Computed values

rhombohedral MoTeO<sub>6</sub> (#148)
functional: HSE06
calculated E<sub>g</sub>^dir: 3.35 eV
calculated band gap including spin-orbit coupling: 2.96 eV
crystallographic density D<sub>x</sub>: 5.41 g cm⁻³
energy relative to competing phases: 73 meV atom⁻¹

tetragonal YZr<sub>2</sub>Pt<sub>2</sub>AuSb<sub>4</sub> (#122)
functional: HSE06
calculated E<sub>g</sub>^dir: 0.87 eV
calculated band gap including spin-orbit coupling: 0.67 eV

rhombohedral KAsS<sub>2</sub> (#148)
functional: HSE06
calculated E<sub>g</sub>^dir: 2.67 eV

tetragonal Mn<sub>2</sub>GeO<sub>6</sub> (#136)
functional: HSE06
calculated E<sub>g</sub>^dir: 2.27 eV
calculated band gap including spin-orbit coupling: 2.27 eV
crystallographic density D<sub>x</sub>: 5.60 g cm⁻³
energy relative to competing phases: 4 meV atom⁻¹

monoclinic Li<sub>4</sub>MgPtS<sub>4</sub> (#12)
functional: HSEsol
calculated E<sub>g</sub>^dir: 2.81 eV
calculated band gap including spin-orbit coupling: 2.21 eV
crystallographic density D<sub>x</sub>: 3.57 g cm⁻³
energy relative to competing phases: 123 meV atom⁻¹

rhombohedral RbPd<sub>2</sub>S<sub>3</sub> (#166)
functional: HSE06
calculated E<sub>g</sub>^dir: 1.81 eV

orthorhombic SiN (#61)
functional: r²SCANh
calculated E<sub>g</sub>^dir: 3.33 eV
crystallographic density D<sub>x</sub>: 2.98 g cm⁻³
energy relative to competing phases: 160 meV atom⁻¹
observed: SiN (phase not stated): density = 3.17 g/cm³ (silicocyanogen, (Si2N2)x)

tetragonal GaGeSbO<sub>6</sub> (#102)
functional: HSE06
calculated E<sub>g</sub>^dir: 3.26 eV

MgZn2As2 (P42/nmc)
functional: HSE06
calculated E<sub>g</sub>^dir: 1.28 eV

monoclinic TiNbVO<sub>6</sub> (#8)
functional: HSE06
calculated E<sub>g</sub>^dir: 2.25 eV

trigonal ScSiS<sub>3</sub> (#162)
functional: HSE06
calculated E<sub>g</sub>^dir: 1.93 eV

orthorhombic PbCuScTe<sub>3</sub> (#63)
functional: HSE06
calculated E<sub>g</sub>^dir: 1.25 eV